r2SCAN predicts that strontium palladium silicide (Sr₂Pd₆Si) (R3̄m, rhombohedral) has an electrons per atom (filled shells, Pd 4d) of 9.5, a band centre from the Fermi level (filled shells, Pd 4d) of -2.80 eV, an electrons per atom (filled shells, Si 3p) of 2.9 and a band centre from the Fermi level (filled shells, Si 3p) of -3.77 eV.
r²SCAN+rVV10 gives lanthanum gold sulfide (La₆AuS₅) (C2/m, monoclinic) a width of hyperbolic range of 0.00 eV and a mean interband ε2 from 800 to 2500 nm of 34.
r2SCAN predicts that the W-Ru compound W₃Ru (Pm3̄n, cubic) has a states at Fermi level with spin-orbit coupling of 1.10 per eV per atom and a cohesive energy with spin-orbit coupling of 7.11 eV/atom.
r2SCAN predicts that Ba2GaNbO6 (Fm-3m) has an elastic constant (C11) of 254 GPa, an elastic constant (C12) of 127 GPa and an elastic constant (C44) of 118 GPa.
r2SCAN gives the Sr-Pd-Ga compound SrPd₉Ga₂ (I4₁/amd, tetragonal) an interband ε2 (0.5 eV) of 68, an interband ε2 (0.75 eV) of 35, an interband ε2 (1 eV) of 24, an interband ε2 (1.25 eV) of 22, an interband ε2 (1.5 eV) of 20 and an interband ε2 (2 eV) of 20.
r²SCAN+rVV10 gives C₁₄H₁₅BrN₂O (P2₁, monoclinic) a hole mass (along b) of 4.1 m_e, a hole mass (at 6° from [10−1]) of 14 m_e and a hole mass (at 22° from [101]) of 20 m_e.
r2SCAN gives the Pd-Ag-Au compound PdAgAu₂ (P4/mmm, tetragonal) an absorption of a small sphere in water (400 to 700 nm) of 23 μm²/μm³ and an absorption of a small sphere in water (700 to 1350 nm) of 4.9 μm²/μm³.
r2SCAN gives the Hf-Zr-Mn compound Hf₃Zr₂Mn (Cmmm, orthorhombic) a volume of 20.5 Å³ per atom.